Pd6Au2Sb [C2/m] / r2SCAN / permittivity at 633 nm (ε1): -12 / permittivity at 633 nm (ε2): 20
Fr₂AmO₄ [I4/mmm] / r2SCAN / largest spin moment within a sphere: 2.89 μB